Relaxed structures from a DFT study of Si on P's site at the P core of the perfect 60° dislocation in GaP (F-43m)

They can include metastable forms and reference structures, such as a clean host or a free molecule. Learned potentials proposed many of the starting structures, and made any amorphous part.

The defect in the dipole's cell (Ga288P287Si, charge +1), relaxed in r2SCAN:
576
Lattice="18.2202 -18.9769 -0.8794 21.7806 18.9769 0.4988 0 0 15.4207" pbc="T T T"
P 23.846 -0.411 -0.214
P 22.118 -3.558 0.008
Ga 17.639 -2.765 -0.016
Ga 24.336 -2.753 0.014
P 20.067 -6.718 0.143
Ga 22.284 -5.927 0.13
P 15.491 -3.614 0.056
P 19.848 -16.205 0.19
Ga 15.504 -15.425 0.241
Ga 22.138 -15.406 0.192
P 22.299 -13.032 0.221
Ga 17.868 -12.252 0.241
Ga 24.574 -12.268 0.246
P 17.908 -9.888 0.239
P 24.618 -9.868 0.222
Ga 20.124 -9.086 0.203
P 26.877 -6.641 0.198
Ga 15.649 -5.97 0.19
P 29.164 -3.289 0.182
P 15.654 -13.067 0.294
Ga 13.542 -9.178 0.328
Ga 26.873 -9.066 0.264
P 13.5 -6.857 0.303
Ga 29.131 -5.752 0.262
Ga 11.237 -3.204 0.283
P 10.76 -0.9 0.321
P 11.332 -9.912 0.47
Ga 31.622 -2.632 0.472
Ga 9.099 -6.199 0.58
P 38.893 -0.419 0.634
P 6.872 -6.811 0.682
P 9.09 -3.91 0.709
P 32.248 -0.312 0.703
Ga 34.562 0.423 0.664
Ga 4.94 -2.751 0.814
P 35.061 2.756 0.8
Ga 33.12 6.752 0.915
P 5.42 -0.428 0.999
Ga 1.17 0.429 1.011
Ga 30.904 3.805 0.961
P 30.894 6.1 1.017
Ga 7.664 0.386 1.059
Si 8.46 2.648 1.127
P 28.747 3 1.117
Ga 28.66 9.853 1.114
P 10.884 5.78 1.239
Ga 26.494 6.796 1.195
P 13.134 9.094 1.246
P 26.454 9.119 1.212
Ga 10.842 3.309 1.276
P 24.332 5.947 1.31
Ga 13.114 6.671 1.3
P 19.871 9.08 1.335
Ga 15.387 9.883 1.313
Ga 22.086 9.884 1.307
P 22.139 12.244 1.333
P 15.451 12.274 1.315
Ga 24.351 13.061 1.288
P 15.629 2.735 1.445
Ga 24.461 3.598 1.37
P 17.694 5.92 1.373
Ga 19.912 6.716 1.364
Ga 17.722 13.038 1.354
P 17.917 15.406 1.412
P 24.507 15.418 1.361
Ga 20.202 16.216 1.418
P 22.312 2.753 1.463
Ga 17.845 3.553 1.459
P 13.902 -0.502 1.604
Ga 16.063 0.391 1.629
P 20.523 -0.417 1.696
P 27.156 -0.337 1.712
Ga 22.694 0.408 1.675
P 18.762 -3.57 1.937
Ga 20.949 -2.764 1.908
P 25.571 -3.507 1.985
Ga 14.4 -2.829 1.969
Ga 27.827 -2.652 2.039
Ga 29.071 0.868 1.967
Ga 18.783 -15.404 2.126
Ga 21.195 -12.242 2.148
P 21.243 -9.868 2.135
Ga 23.482 -9.08 2.138
P 16.75 -6.744 2.124
P 23.445 -6.698 2.075
Ga 18.941 -5.932 2.063
Ga 25.683 -5.891 2.102
P 16.539 -16.234 2.158
P 18.953 -13.04 2.163
Ga 14.603 -12.257 2.237
P 27.995 -9.905 2.213
Ga 16.813 -9.101 2.172
P 30.265 -6.608 2.22
P 12.364 -3.877 2.168
P 14.621 -9.918 2.26
Ga 12.417 -6.182 2.26
Ga 10.227 -9.191 2.425
Ga 32.555 -5.881 2.357
P 32.714 -3.494 2.407
P 10.213 -6.885 2.479
Ga 35.063 -2.752 2.467
Ga 5.821 -6 2.628
Ga 8.052 -3.026 2.642
P 35.574 -0.417 2.581
Ga 37.862 0.401 2.572
P 5.862 -3.664 2.717
P 10.666 -0.852 2.654
Ga 31.363 0.69 2.674
Ga 34.101 3.637 2.748
P 34.177 5.965 2.825
P 8.53 -0.724 2.937
P 2.205 -0.395 2.937
P 31.898 2.962 2.86
Ga 4.489 0.441 2.964
P 4.989 2.771 3.015
Ga 7.35 3.508 3.035
Ga 29.801 6.824 2.968
P 29.77 9.133 3.022
Ga 27.648 3.758 3.066
P 7.45 5.905 3.083
P 27.606 6.068 3.106
Ga 9.737 6.639 3.131
Ga 23.227 6.736 3.242
P 16.519 9.086 3.249
P 23.179 9.088 3.227
Ga 12.005 9.934 3.151
Ga 25.37 9.899 3.155
P 25.395 12.238 3.201
P 12.177 2.675 3.263
P 25.569 2.805 3.304
Ga 14.43 3.519 3.344
P 14.304 5.902 3.25
P 21.036 5.924 3.296
Ga 16.544 6.706 3.288
Ga 18.759 9.872 3.264
P 18.824 12.242 3.279
Ga 21.064 13.044 3.272
P 21.26 15.407 3.336
Ga 23.504 16.245 3.315
Ga 12.659 0.37 3.395
P 19.004 2.755 3.41
Ga 21.191 3.565 3.377
P 17.2 -0.421 3.598
P 23.846 -0.41 3.643
Ga 19.377 0.405 3.591
Ga 25.978 0.481 3.594
Ga 17.633 -2.763 3.845
P 15.482 -3.604 3.926
P 22.119 -3.558 3.865
Ga 11.17 -3.017 3.947
Ga 24.336 -2.753 3.87
P 20.068 -6.718 4.001
Ga 15.645 -5.96 4.05
Ga 22.285 -5.927 3.987
P 29.165 -3.289 4.038
P 19.839 -16.205 4.053
Ga 15.505 -15.424 4.098
Ga 22.122 -15.403 4.053
P 22.296 -13.03 4.081
Ga 17.869 -12.251 4.098
Ga 24.565 -12.25 4.109
P 17.909 -9.887 4.096
P 24.616 -9.858 4.085
Ga 20.125 -9.086 4.059
Ga 26.873 -9.064 4.121
P 26.878 -6.641 4.055
Ga 29.132 -5.752 4.118
P 15.655 -13.066 4.153
Ga 13.537 -9.154 4.208
P 13.49 -6.827 4.206
P 11.333 -9.908 4.331
Ga 31.622 -2.632 4.328
Ga 9.12 -6.118 4.421
P 6.894 -6.771 4.532
P 9.087 -3.8 4.521
P 38.896 -0.42 4.491
Ga 34.563 0.423 4.521
P 32.25 -0.312 4.56
Ga 4.987 -2.741 4.689
P 35.062 2.756 4.657
Ga 30.904 3.808 4.817
Ga 33.121 6.756 4.774
P 5.581 -0.418 4.866
Ga 1.173 0.427 4.87
Ga 7.931 0.367 4.945
P 30.895 6.103 4.873
P 8.492 2.682 4.994
P 28.747 3.003 4.972
Ga 28.674 9.885 4.97
Ga 10.908 3.373 5.149
P 10.878 5.806 5.093
Ga 26.501 6.81 5.051
P 13.133 9.095 5.101
P 26.467 9.137 5.067
Ga 24.362 13.069 5.148
Ga 24.465 3.605 5.226
P 17.696 5.922 5.229
P 24.339 5.955 5.166
Ga 13.129 6.674 5.157
Ga 19.914 6.718 5.22
P 19.875 9.084 5.191
Ga 15.389 9.884 5.168
Ga 22.091 9.888 5.163
P 15.451 12.275 5.17
P 22.148 12.25 5.19
Ga 17.723 13.038 5.21
P 24.538 15.429 5.225
P 15.631 2.746 5.301
P 22.315 2.758 5.319
Ga 17.849 3.555 5.317
P 17.919 15.406 5.269
Ga 20.205 16.215 5.275
P 13.799 -0.488 5.387
Ga 15.986 0.392 5.45
Ga 22.696 0.412 5.532
P 20.525 -0.414 5.552
P 27.155 -0.336 5.568
P 18.759 -3.566 5.794
P 25.571 -3.506 5.842
Ga 14.329 -2.808 5.809
Ga 20.947 -2.761 5.763
Ga 29.07 0.87 5.82
P 23.444 -6.695 5.934
Ga 18.939 -5.928 5.919
Ga 27.827 -2.652 5.894
P 16.537 -16.235 6.015
Ga 18.778 -15.403 5.985
P 18.952 -13.039 6.021
Ga 21.192 -12.24 6.006
P 21.242 -9.867 5.992
Ga 16.813 -9.094 6.027
Ga 23.481 -9.076 6
P 16.749 -6.738 5.979
Ga 25.683 -5.891 5.959
P 12.206 -3.652 5.994
Ga 14.602 -12.254 6.094
P 14.623 -9.916 6.119
P 27.995 -9.905 6.07
P 30.265 -6.61 6.076
Ga 12.356 -5.999 6.1
Ga 32.556 -5.882 6.213
Ga 10.228 -9.155 6.272
P 10.2 -6.841 6.327
P 32.715 -3.495 6.263
Ga 35.064 -2.752 6.322
P 35.576 -0.418 6.438
Ga 37.865 0.4 6.428
Ga 5.848 -5.966 6.488
Ga 8.15 -2.954 6.527
Ga 31.361 0.691 6.528
P 5.944 -3.625 6.586
Ga 34.099 3.638 6.603
P 31.897 2.962 6.714
P 34.177 5.966 6.68
P 2.238 -0.396 6.777
Ga 4.539 0.42 6.805
Ga 29.805 6.838 6.822
P 8.789 -0.696 6.867
P 5.012 2.761 6.853
Ga 7.36 3.489 6.916
Ga 27.65 3.764 6.921
P 7.462 5.885 6.921
P 29.775 9.149 6.876
P 27.61 6.075 6.962
Ga 9.743 6.643 7.002
Ga 12.007 9.932 7.009
Ga 25.38 9.914 7.011
P 12.179 2.642 7.104
P 14.306 5.903 7.108
Ga 16.546 6.708 7.144
Ga 23.23 6.742 7.097
P 16.52 9.088 7.104
P 23.187 9.096 7.082
Ga 18.761 9.874 7.119
P 18.827 12.243 7.134
P 25.418 12.256 7.057
Ga 21.068 13.046 7.128
P 25.571 2.809 7.159
Ga 14.418 3.519 7.19
Ga 21.191 3.567 7.233
P 21.039 5.927 7.151
P 21.268 15.408 7.19
Ga 23.515 16.244 7.17
Ga 12.638 0.288 7.256
P 19.003 2.757 7.266
P 17.165 -0.415 7.429
Ga 19.352 0.403 7.432
P 23.846 -0.408 7.499
Ga 25.978 0.485 7.45
P 22.117 -3.552 7.72
Ga 17.605 -2.756 7.688
Ga 24.335 -2.75 7.725
Ga 22.282 -5.92 7.842
P 15.449 -3.593 7.759
P 19.855 -16.207 7.9
Ga 22.141 -15.41 7.906
P 22.299 -13.036 7.933
P 24.62 -9.874 7.935
Ga 20.122 -9.082 7.914
P 20.066 -6.714 7.855
P 26.878 -6.644 7.911
Ga 15.63 -5.947 7.897
P 29.164 -3.291 7.893
Ga 15.499 -15.424 7.952
P 15.654 -13.067 8.005
Ga 24.572 -12.274 7.964
Ga 17.866 -12.246 7.951
P 17.907 -9.883 7.95
Ga 13.522 -9.113 8.039
Ga 26.874 -9.069 7.98
P 13.459 -6.775 8.016
Ga 29.131 -5.755 7.974
Ga 11.192 -2.94 8.017
P 10.688 -0.671 7.991
P 11.328 -9.893 8.176
Ga 31.62 -2.634 8.182
Ga 9.103 -6.128 8.287
P 38.911 -0.421 8.341
P 6.884 -6.782 8.394
P 9.104 -3.836 8.407
P 32.246 -0.312 8.413
Ga 34.558 0.423 8.373
Ga 4.994 -2.744 8.547
P 35.058 2.755 8.511
Ga 33.121 6.768 8.623
P 5.547 -0.426 8.747
Ga 1.198 0.423 8.714
Ga 30.905 3.812 8.671
P 30.896 6.109 8.726
Ga 7.89 0.322 8.789
P 8.496 2.645 8.842
P 28.748 3.006 8.827
Ga 28.668 9.879 8.826
Ga 26.498 6.808 8.906
P 26.462 9.133 8.923
Ga 10.911 3.342 8.989
P 10.879 5.788 8.95
P 24.337 5.953 9.021
Ga 13.126 6.669 9.015
P 13.132 9.092 8.958
P 19.876 9.084 9.046
Ga 15.389 9.882 9.024
Ga 22.092 9.889 9.018
P 15.452 12.273 9.026
P 22.151 12.25 9.044
Ga 24.367 13.069 9.002
Ga 24.463 3.603 9.081
P 17.696 5.923 9.084
Ga 19.914 6.719 9.075
Ga 17.724 13.038 9.065
P 17.923 15.405 9.123
P 24.545 15.426 9.08
Ga 20.211 16.215 9.128
P 15.625 2.741 9.151
P 22.313 2.757 9.174
Ga 17.841 3.556 9.17
P 13.865 -0.493 9.268
Ga 16.017 0.387 9.331
P 20.507 -0.413 9.402
P 27.158 -0.335 9.421
Ga 22.683 0.41 9.383
P 18.745 -3.564 9.638
Ga 20.936 -2.76 9.614
P 25.572 -3.505 9.695
Ga 14.35 -2.804 9.682
Ga 27.827 -2.651 9.749
Ga 29.071 0.872 9.676
Ga 18.779 -15.403 9.83
P 21.242 -9.866 9.842
Ga 23.48 -9.074 9.845
P 16.74 -6.734 9.826
P 23.445 -6.694 9.782
Ga 18.932 -5.925 9.769
Ga 25.683 -5.889 9.813
P 16.538 -16.237 9.862
P 18.952 -13.038 9.869
Ga 14.599 -12.246 9.938
Ga 21.191 -12.239 9.857
P 14.615 -9.904 9.95
P 27.995 -9.914 9.927
Ga 16.808 -9.091 9.878
P 30.264 -6.613 9.932
P 12.265 -3.732 9.924
Ga 12.374 -6.052 9.975
Ga 10.226 -9.166 10.129
Ga 32.554 -5.884 10.068
P 32.713 -3.496 10.116
P 10.202 -6.859 10.182
Ga 35.061 -2.753 10.173
Ga 5.844 -5.968 10.348
P 35.574 -0.419 10.286
Ga 37.862 0.399 10.27
Ga 8.148 -2.963 10.386
Ga 31.363 0.692 10.383
P 5.939 -3.627 10.451
Ga 34.099 3.641 10.456
P 34.175 5.97 10.53
P 2.225 -0.397 10.643
P 31.898 2.964 10.568
Ga 4.522 0.418 10.676
P 5.008 2.756 10.714
Ga 29.803 6.833 10.677
P 29.773 9.142 10.731
P 8.78 -0.703 10.776
Ga 7.361 3.471 10.76
Ga 27.649 3.761 10.776
P 7.463 5.872 10.78
P 27.608 6.072 10.816
Ga 9.746 6.628 10.86
P 23.185 9.094 10.938
Ga 12.005 9.928 10.866
Ga 25.379 9.912 10.867
P 25.415 12.254 10.914
P 12.171 2.622 10.956
P 25.57 2.807 11.014
Ga 14.41 3.506 11.04
P 14.302 5.893 10.964
P 21.037 5.926 11.007
Ga 16.542 6.703 10.999
Ga 23.229 6.74 10.952
P 16.519 9.084 10.96
Ga 18.759 9.871 10.974
P 18.826 12.242 10.989
Ga 21.068 13.045 10.982
P 21.269 15.407 11.046
Ga 23.518 16.242 11.025
Ga 12.622 0.265 11.095
P 19.001 2.755 11.118
Ga 21.189 3.566 11.087
P 17.177 -0.42 11.307
P 23.842 -0.409 11.349
Ga 19.358 0.403 11.3
Ga 25.976 0.482 11.302
Ga 17.62 -2.762 11.55
P 15.469 -3.601 11.626
P 22.114 -3.557 11.569
Ga 24.333 -2.752 11.577
P 19.839 -16.205 11.748
P 20.064 -6.716 11.704
Ga 22.282 -5.925 11.694
P 29.165 -3.289 11.748
Ga 15.504 -15.425 11.801
Ga 22.123 -15.4 11.758
P 22.295 -13.027 11.782
Ga 17.867 -12.25 11.804
Ga 24.565 -12.25 11.808
P 17.907 -9.886 11.799
P 24.616 -9.857 11.78
Ga 20.122 -9.085 11.766
Ga 26.874 -9.065 11.833
P 26.878 -6.642 11.765
Ga 15.638 -5.955 11.756
Ga 29.131 -5.752 11.828
P 15.654 -13.066 11.85
Ga 13.533 -9.151 11.896
P 13.483 -6.825 11.875
Ga 11.194 -2.97 11.873
P 10.692 -0.7 11.881
P 11.33 -9.907 12.031
Ga 31.622 -2.632 12.037
Ga 9.105 -6.15 12.139
P 6.883 -6.792 12.249
P 38.885 -0.421 12.191
Ga 34.564 0.423 12.227
P 9.105 -3.861 12.261
P 32.251 -0.311 12.267
Ga 4.987 -2.746 12.407
P 35.061 2.757 12.363
Ga 30.904 3.807 12.526
Ga 33.12 6.758 12.479
P 5.534 -0.428 12.623
Ga 1.157 0.429 12.56
P 30.894 6.102 12.58
Ga 7.891 0.318 12.695
P 8.482 2.642 12.697
P 28.747 3.001 12.681
Ga 28.665 9.87 12.681
Ga 10.899 3.314 12.845
P 10.879 5.772 12.812
Ga 26.496 6.803 12.761
P 13.13 9.086 12.814
P 26.46 9.128 12.778
Ga 24.462 3.601 12.936
P 17.692 5.916 12.939
P 24.335 5.95 12.876
Ga 13.121 6.66 12.87
Ga 19.91 6.715 12.93
P 19.873 9.081 12.901
Ga 15.385 9.878 12.879
Ga 22.089 9.886 12.873
P 22.146 12.247 12.9
P 15.449 12.271 12.88
Ga 17.72 13.035 12.918
Ga 24.361 13.066 12.858
P 24.54 15.423 12.939
P 15.625 2.729 13.002
P 22.313 2.755 13.028
Ga 17.84 3.547 13.022
P 17.914 15.404 12.975
Ga 20.199 16.213 12.978
P 13.827 -0.513 13.161
Ga 15.997 0.374 13.196
Ga 22.693 0.41 13.239
P 20.523 -0.417 13.258
P 27.155 -0.337 13.275
P 18.761 -3.569 13.495
P 25.569 -3.506 13.548
Ga 14.366 -2.815 13.546
Ga 20.948 -2.764 13.47
Ga 29.071 0.867 13.527
P 23.444 -6.698 13.638
Ga 18.941 -5.931 13.626
Ga 27.826 -2.652 13.603
P 16.538 -16.233 13.72
Ga 18.782 -15.405 13.689
P 18.952 -13.039 13.726
Ga 21.194 -12.241 13.714
P 21.241 -9.868 13.698
Ga 16.814 -9.101 13.733
Ga 23.481 -9.08 13.703
P 16.751 -6.744 13.681
Ga 25.682 -5.89 13.667
P 12.295 -3.798 13.741
Ga 14.605 -12.265 13.794
P 14.626 -9.929 13.807
P 27.996 -9.909 13.779
P 30.265 -6.609 13.786
Ga 12.386 -6.114 13.819
Ga 32.555 -5.882 13.923
Ga 10.226 -9.187 13.984
P 10.201 -6.881 14.038
P 32.714 -3.494 13.972
Ga 35.062 -2.752 14.03
P 35.574 -0.417 14.145
Ga 37.862 0.402 14.133
Ga 5.84 -5.981 14.2
Ga 8.156 -3.017 14.243
Ga 31.363 0.689 14.237
P 5.935 -3.641 14.307
Ga 34.1 3.636 14.311
P 31.897 2.961 14.423
P 34.176 5.963 14.386
P 2.174 -0.394 14.483
Ga 4.441 0.447 14.497
P 4.991 2.77 14.549
Ga 29.801 6.823 14.532
Ga 7.357 3.509 14.622
Ga 27.648 3.756 14.631
P 7.45 5.908 14.609
P 29.77 9.131 14.585
P 8.742 -0.768 14.733
P 27.606 6.066 14.671
Ga 9.739 6.633 14.714
Ga 12.005 9.932 14.719
Ga 25.375 9.906 14.721
P 12.179 2.621 14.838
P 14.299 5.888 14.821
Ga 23.227 6.738 14.807
P 16.516 9.081 14.815
P 23.182 9.091 14.792
Ga 18.756 9.869 14.828
P 18.82 12.239 14.843
P 25.41 12.248 14.769
Ga 21.059 13.042 14.835
P 25.568 2.804 14.869
Ga 14.418 3.499 14.892
Ga 21.189 3.565 14.942
P 21.036 5.924 14.861
Ga 16.539 6.699 14.853
P 21.25 15.404 14.896
Ga 23.49 16.243 14.869
P 19.001 2.753 14.973
Ga 12.713 0.31 15.051
Ga 19.373 0.402 15.15
P 17.196 -0.425 15.154
Ga 25.978 0.48 15.159
